First-principles data

| compound | symmetry | method | result |
|---|---|---|---|
| tetragonal Ga9Hf2Y | P4/mmm | DFT (r2SCAN) | spectral reflectance R(λ) at 450 nm 64 %; spectral reflectance R(λ) at 550 nm 62 %; spectral reflectance R(λ) at 633 nm 61 %; spectral reflectance R(λ) at 650 nm 61 % |
| triclinic Cl3H3LuN | P-1 | r²SCAN+rVV10 | H 1s orbital occupancy per atom 0.4; occupied H 1s band center relative to the valence band maximum -5.53 eV; Cl 3p orbital occupancy per atom 5.5; occupied Cl 3p band center relative to the valence band maximum -1.27 eV |
| tetragonal Cu3IrNi12 | P4/mmm | DFT (r2SCAN) | density of states at the Fermi level with spin-orbit coupling 0.82 per eV per atom; atomisation energy per atom including spin-orbit effects 4.52 eV atom⁻¹ |
| orthorhombic OSn | Cmce | r²SCAN+rVV10 | me*[100] 0.26 mₑ; electron effective mass along b 0.29 mₑ; effective electron mass in the c direction 0.55 mₑ |
| orthorhombic CrCuSe4Ti | Imma | DFT (r2SCAN) | EFG Vzz (Cu) -1.05 ×10²¹ V/m²; Cu-site field-gradient asymmetry parameter 0.72; modulus of the copper nuclear quadrupole coupling e²Qq/h 5.61 MHz; highest NQR transition frequency for Cu 3.04 MHz; EFG Vzz (Cr) -1.01 ×10²¹ V/m²; Cr-site field-gradient asymmetry parameter 0.80 |
| tetragonal MoRh3Zn2 | P4/mmm | DFT (r2SCAN) | modulus of the zinc nuclear quadrupole coupling e²Qq/h 1.19 MHz; highest NQR transition frequency for Zn 0.356 MHz |
| monoclinic Ac2N7P3 | C2/c | DFT (r2SCAN) | N 2p orbital occupancy per atom 4.2; occupied N 2p band center relative to the valence band maximum -3.02 eV |
| tetragonal AgIn3P2Te2 | P-4m2 | r²SCAN+rVV10 | mh (∥ ab) 0.41 mₑ; hole effective mass along the c axis 1.8 mₑ |
| hexagonal MoTe6W2 | P-6m2 | r²SCAN+rVV10 | me* (DOS) 2.5 mₑ; electron effective density of states (Nc) at 300 K 1e+20 cm⁻³; E_CB2 − E_CB1 0.16 eV; hole effective mass mp* 0.74 mₑ; hole density-of-states effective mass 1.3 mₑ; effective density of states for holes at T = 300 K 3.7e+19 cm⁻³ |
| orthorhombic KN3Si2 | Cmc21 | hybrid DFT (HSE06) | calculated bandgap energy 5.06 eV |
| tetragonal Ba3Lu2O6 | I4/mmm | DFT (r2SCAN) | Pugh's ductility index (B/G) 2.28; compressional wave velocity 4.61 km s⁻¹; transverse speed of sound 2.43 km s⁻¹; average sound velocity 2.71 km s⁻¹; T_Debye 308 K; κ_min 0.77 W/mK |
| triclinic C12H9BrN2 | P-1 | r²SCAN+rVV10 | Br 4p orbital occupancy per atom 5.7; occupied Br 4p band center relative to the valence band maximum -0.28 eV |
| monoclinic MnS4Sn | P2/m | hybrid DFT (HSE06) | calculated smallest valence-to-conduction band separation at the same k-point 1.10 eV; bandgap calculated with spin–orbit coupling (SOC) 0.83 eV |
| Sr2Ca2Zn3 | R-3m | DFT (r2SCAN) | perceptual lightness L* 80; CIE 1976 a* coordinate 1; b* coordinate in CIELAB colour space 2; CIELAB chroma 3 |
| hexagonal Bi2Hf3VZr3 | P-62m | DFT (r2SCAN) | local magnetic moment on V 0.88 μB |
| tetragonal Pd2Zn3Zr | P4mm | DFT (r2SCAN) | perceptual lightness L* 78; CIE 1976 a* coordinate 3; b* coordinate in CIELAB colour space 9; CIELAB chroma 10 |